## CrF₃ (Fd3̄m, cubic)
r2SCAN+U results
mean atomic volume: 16.4 A^3/atom

## BF₃ (Cmcm, orthorhombic)
HSE06 results
calculated band gap: 10.44 eV

## IrSnS (P2₁/c, monoclinic)
r2SCAN+rVV10 results
mean atomic volume: 18.7 A^3/atom

## VAg₂RbSe₄ (I4̄2m, tetragonal)
r2SCAN+rVV10 results
magnetic moment: 0.00 μ_B/atom